Simulation summary

Q: What does Stillinger-Weber (force field) give for CdHg3Se4 in R3m?
A: The volume is 28.0 Å³ per atom.